Simulation summary

Formula & Symmetry & Functional & Bulk modulus B$_{0}$ [GPa] \\
\hline
MgHgSi$_{2}$P$_{4}$ & I-4 & r2SCAN & 82 \\
PrAgAs$_{2}$ & Pnma & r2SCAN+rVV10 & 84 \\